{"formula": "ReSSe", "sg": "P3m1", "xc": "HSE06+D3(BJ)", "remark": "doubtful: it includes the strain energy of another functional's geometry", "energy of formation [eV per atom]": -0.23}
{"formula": "Cr1 Cu2 Se4 Si1", "sg": "Pmn2_1", "case": "+1.2% biaxial strain in the (100) plane", "xc": "r2SCAN", "longest distance from Si to its first shell of neighbours [Å]": 2.321, "strain normal to the (100) plane [%]": -1.276}
{"formula": "Ag2 Al2 S3 Te1", "sg": "C2", "case": "+1.6% uniaxial strain along [001]", "xc": "MS-PBEl", "mean electron mass [electron masses]": 0.22}
{"formula": "Ti5W4Al", "sg": "P4/mmm", "xc": "PET-OMAD-S (machine-learned potential)", "volume [Å³ per atom]": 15.6}